DFT results

Formula; Case; Functional; Remark; Energy barrier measured from the isolated adsorbed reactants [eV]
the reaction Ir(CH2CHCH2)(CO)3* + O* → Ir(CH2CHCH)(CO)3* + OH* on Ir(111) precovered with 7.4 O per nm²; 1.61 nm² cell; rev-vdW-DF2; "this method missed its lab check on clean surfaces' barriers; a ligand is bound by another atom than usual; an adsorbed state may be short-lived; the barrier may be far too high, as the path may not begin at the reactant's lowest pose"; 1.70
reaction of adsorbed RuCl2(CO)3 with adsorbed Al to give adsorbed RuCl(CO)3 and adsorbed AlCl on Ru(0001) pre-covered with 13.2 Al atoms per nm²; 1.59 nm² cell; RPBE//rev-vdW-DF2; "an adsorbed state may be short-lived; it may split as it lands; the surface itself rearranges; the search may have missed a lower arrangement of the layer; only an estimate, as no saddle converged"; 0.02
the reaction Hf(NH)I2* + H* → Hf(NH)I* + HI* on Hf/N-terminated HfN(100); -; RPBE//rev-vdW-DF2; "a lower minimum lies just before the saddle; the saddle is mainly another motion than the bond's breaking; a reactant or product has no intact minimum"; 3.02
the reaction Al(N(CH3)2)* + H* → Al* + HN(CH3)2* on Al-terminated NiAl(100); -; r2SCAN+rVV10//rev-vdW-DF2; "the same calculation in rev-vdW-DF2 missed its lab check; the saddle is only one stage's, and another may be higher; DFT didn't follow the whole path"; 1.51
conversion of surface-bound Al(CH3)3Cl and Rh(PF3)2 into surface-bound Rh(CH3)(PF3)2 and Al(CH3)2Cl on Rh(100); -; r2SCAN+rVV10//rev-vdW-DF2; "the same calculation in rev-vdW-DF2 missed its lab check; a ligand is bound by another atom than usual; only an estimate, as no saddle converged"; 0.58
reaction of adsorbed SiH4 with adsorbed Cl to give adsorbed SiH3 and adsorbed HCl on Mo(321) pre-covered with 7.2 Cl atoms per nm²; 1.11 nm² cell; optB88-vdW//rev-vdW-DF2; "the same calculation in rev-vdW-DF2 missed its lab check on clean surfaces' barriers; an adsorbed state may be short-lived; it may split as it lands; the barrier may be far too high, as the path may not begin at the reactant's lowest pose; the layer rearranges into a higher form than its reference, and a lower one may exist; the path's real top is probably higher; a lower path, on which other bonds change too, may exist; only an estimate, as no saddle converged"; 3.18
ZrCl2* + H* → ZrCl* + HCl* on Al-terminated D0₂₃-ZrAl3(110); -; RPBE//rev-vdW-DF2; a lower minimum lies just before the saddle; 1.75
reaction Ru(acac)2(CO)2* + H* → Ru(acac)(CO)2* + Hacac* on Al-terminated RuAl(100); Hacac: acetylacetone (enol), acac: acetylacetonate; r2SCAN+rVV10//rev-vdW-DF2; "the same calculation in rev-vdW-DF2 missed its lab check; the barrier may be too low, as DFT didn't follow the whole path; the barrier may be far too high, as the path may not begin at the reactant's lowest pose; only an estimate, as no saddle converged"; 1.69
the reaction SiH4* + F* → SiH3* + HF* on Si-terminated tetragonal WSi2(112) precovered with 16.9 F per nm²; 1.24 nm² cell; r2SCAN+rVV10//rev-vdW-DF2; "the same calculation in rev-vdW-DF2 missed its lab check on clean surfaces' barriers; the surface itself rearranges; the layer rearranges into a lower form than its reference; the layer has a lower arrangement that the search missed; the layer rearranges into a higher form than its reference, and a lower one may exist; may include a further rebuilding of the surface"; 2.42
reaction of adsorbed Mo(OH)Cl4 with adsorbed hydrogen to form adsorbed MoCl4 and adsorbed H2O on Mo/Si-terminated tetragonal MoSi2(110); -; optB88-vdW//rev-vdW-DF2; "the same calculation in rev-vdW-DF2 missed its lab check; the saddle is only one stage's, and another may be higher; DFT didn't follow the whole path"; 1.21
conversion of surface-bound Zn(C2H5)2F and WOF3 into surface-bound WO(C2H5)F3 and Zn(C2H5)F on W(110); -; RPBE//rev-vdW-DF2; "an adsorbate has partly split; the path's real top is probably higher; only an estimate, as no saddle converged"; 1.07
reaction TiCpCl3* + H* → TiCpCl2* + HCl* on Si/Ti-terminated Ti5Si3(0001); -; optB88-vdW//rev-vdW-DF2; "the same calculation in rev-vdW-DF2 missed its lab check; the program warned about an electronic state; the path's real top is probably higher; only an estimate, as no saddle converged"; 1.76